Calculated properties

Compound, Symmetry, System, Theory, Remark, Result
Co2Ge (dicobalt germanide), Pnma, -, r2SCAN+rVV10, -, DOS within ~0.4 eV of EF 0.737 states/eV per atom; spin polarisation near the Fermi level -44.44 %; highest spin magnetic moment among all atomic sites 1.203 Bohr magnetons
TaWMo2Se8, Cm, +0.75% uniaxial strain along [001], PBE+D3(BJ), doubtful, DOS within ~0.4 eV of EF 0.270 states/eV per atom